GGA-PBEsol gives a (100)-oriented GeZrO4 surface in Cmmm (6.5 Å thick film) an EA of 6.2 eV.
HSE06@PBE gives a (100) slab of hafnium dioxide (HfO2) in P4_2/nmc (5.3 Å thick film) an EA of 1.6 eV. In experiments on HfO2 (phase not stated), the electron affinity is 2.7 eV.
r2SCAN+D4 predicts that a two-dimensional structure of Bi2Sb2SeTe5 in Pm (thickness of 2 layers) (remark: doubtful) has an EA of 4.3 eV.
GGA-PBE predicts that a (010)-oriented Cd3SeTe2 surface in Imm2 (20.6 Å thick film) has an EA of 4.5 eV.
WC predicts that a (010)-oriented CdHgZnTe3 surface in Imm2 (9.0 Å thick film) has an EA of 3.7 eV.
DFT-LDA gives the (100) surface of Cd2ZnS2Se in I-4m2 (4.1 Å film) an EA of 4.0 eV.
PBE+D3 predicts that a sheet of 2H-SnS2 in P-3m1 (3 layers) has an EA of 5.4 eV. Measurements on SnS2 (P-3m1) find an electron affinity of 4.24 eV.
DFT-LDA predicts that a (10-10)-oriented 2H-silicon carbide surface in P6_3mc (d_slab = 8.0 Å, hydrogen termination) has an EA of 2.3 eV.
PBE+D3(BJ) predicts that a sheet of InGaSe2 in Cm (1 layer) (remark: doubtful) has an EA of 4.1 eV.
GGA-PBE predicts that the (010) surface of Ta2O5 in Cmmm (13.1 Å film) has an EA of 4.7 eV. In experiments on Ta2O5 (phase not stated), the electron affinity is 3.3 eV.
HSE06@PBE gives a two-dimensional structure of ordered InSe0.75S0.25 in Cm (thickness of 2 layers) (remark: doubtful) an EA of 4.3 eV.
HSE gives a (11-20)-oriented CuPt-ordered In0.5Ga0.5Sb surface in R3m (9.1 Å thick film) an EA of 3.7 eV.